Formula, Space group, Case, Functional, Remark, Calculated VBM–CBM gap [eV]
HfScTa2Ga2, "Imma, No. 74", -, SCAN, -, 0.0
HfRuVSi2, "I-4m2, No. 119", -, PBEsol, -, 0.0
ScZr3Al2, "P-4m2, No. 115", -, HSE06, -, 0.0
CaRhO6I, P312, on the lattice of BaRhO6I, HSE06, -, 2.8
MgAu2GeO4, "I-4, No. 82", -, HISS, doubtful, 1.1
PTaO4, Amm2, -, sX-LDA, -, 2.6
In2WO6, P-31m, -, HSE06, -, 4.0
CaTiIr2, "P4/mmm, No. 123", -, r2SCAN, -, 0.0
ordered CdS0.25Te0.75, "R3m, No. 160", -, HSEsol, -, 1.0
ordered Ba0.5Ca0.5SO4, "R-3, No. 148", -, SCAN+rVV10, -, 6.9
W3Zn2CdIn6, "Fmmm, No. 69", on the lattice of W3Zn2CdAl6, r2SCAN, -, 0.0
ordered AlAs0.5Sb0.5, "R3m, No. 160", -, MVS, -, 1.5